Calculated properties

formula, space group, functional, volume [Å³ per atom]
monoclinic Mg2InBi2, No. 11, r²SCAN+rVV10, 28
monoclinic CsLiCeCl5, No. 15, r²SCAN+U, 34